compound, system, theory, remark, Ga 1s BE shift (initial state only) vs. mean Ga BE of the defect-free film [eV], initial-state Ga 1s core-level binding energy shift relative to the same atom in the defect-free structure [eV]
low-density a-InGaZnO4 (ρ = 5.53 g/cm³), "Ga atom (bonded to 4 O; 3.88 Å from the defect) at an O vacancy holding two H (charge 0; as two H on metals; the missing O was bonded to 2 In and 2 Zn; nearest metals In at 2.0 Å, Zn at 2.2 Å, In at 2.3 Å, Zn at 2.5 Å and Zn at 3.5 Å)", DFT-r2SCAN, not checked against measurements; a learned potential made the glass; with the core hole its sign may differ, 0.18, 0.05